r²SCAN+rVV10 gives Ta(NMe2)5 adsorbed on fluorinated rutile SnO2(110), with 4.7 terminal F and 4.7 bridging F per nm² (coverage 0.78 × 10¹⁴ cm⁻², molecular state) (remark: the gap nearly closes, so it's sensitive to the cell and method) a shortest non-bonded adsorbate H to surface F distance of 2.27 Å, a maximum adsorption-induced Ta–N bond length change of 0.096 Å, a maximum adsorption-induced C–N bond length change of 0.015 Å and a maximum adsorption-induced C–H bond length change of -0.010 Å.